DFT results

Al2NP (Pmc2_1) by SevenNet-l3i5+D3(BJ) (machine-learned potential) => bulk modulus 114 GPa
Li3VSe4 (P-43m) by GGA-PBEsol => bulk modulus 10 GPa
SrCa2O3 (Immm) by SevenNet-0 (machine-learned potential) => bulk modulus 80 GPa
K2Bi2O5 (P1) by r2SCAN meta-GGA => bulk modulus 27 GPa
NaS2F2 (C2/m) by HSE06 hybrid DFT => bulk modulus 22 GPa
GePb3C3Sn (Pmm2) by rVV10 => bulk modulus 63 GPa
GaSi2HS (P3m1) by rev-vdW-DF2 => bulk modulus 32 GPa
KLi2Bi (Pmmn) by SevenNet-0 (machine-learned potential) => bulk modulus 18 GPa
HfZrCS (P-6m2) by GGA-PBEsol => bulk modulus 185 GPa
NbNiIrPt (Pmmm) by AM05 => bulk modulus 286 GPa
MgYPt4 (F-43m) by r2SCAN meta-GGA => bulk modulus 178 GPa
Hf4PtZn (P4/mmm) by GGA-PBEsol => bulk modulus 138 GPa
W3Mo3Al2 (P-4m2) by PET-OMat-S (machine-learned potential) => bulk modulus 225 GPa
Pb3InO (Pm-3m) by LDA+U => bulk modulus 68 GPa
SrYAlGa3 (R3m) by HSE06 hybrid DFT => bulk modulus 62 GPa
Mg2Zn3S4Te (R3m) by GGA-PBEsol => bulk modulus 61 GPa
Na2YSbS4 (P2/m) by GGA-PBEsol => bulk modulus 47 GPa
Zn2Sn2S3Se (R3m) by r2SCAN meta-GGA (remark: doubtful: it relaxed to a cell whose proportions differ from the given one's by over 8%) => bulk modulus 21 GPa
Ti2WPd (P4/mmm) by EAM (force field) => bulk modulus 187 GPa
KNaZn2Sb2 (P-3m1) by GGA-PBEsol => bulk modulus 29 GPa
CdSnGeZnO4 (Pm) by GGA-PBEsol => bulk modulus 61 GPa
AgCuAlGaTe4 (I-4) by GAM => bulk modulus 35 GPa
Ti6Co4CuAg (I4/mmm) by EAM (force field) (remark: doubtful: it relaxed to a cell whose proportions differ from the given one's by over 8%) => bulk modulus 120 GPa
Sc2TiInO (P4/mmm) by SevenNet-0 (machine-learned potential) (remark: doubtful: it relaxed to a cell whose proportions differ from the given one's by over 8%) => bulk modulus 97 GPa
CuZn2AlSe4 (I-42m) by GGA-PBEsol => bulk modulus 69 GPa
CsRb2InBr4 (P2/m) by GGA-PBEsol => bulk modulus 15 GPa
As4Se4I3Br (Cm) by rVV10 => bulk modulus 22 GPa
Ta2MoCu6Al3 (Cmmm) by MACE-MPA-0 (machine-learned potential) => bulk modulus 161 GPa
CaNa2S2 (P-3m1) by PET-OMat-S+D3(BJ) (machine-learned potential) => bulk modulus 43 GPa
TaHfWMo (F-43m) by GGA-PBEsol => bulk modulus 215 GPa
chalcopyrite CdSiSb2 by PET-OMat-S (machine-learned potential) => bulk modulus 42 GPa
AlTiZnGa (Pmmm) by PET-MAD-S 1.6 (machine-learned potential) => bulk modulus 95 GPa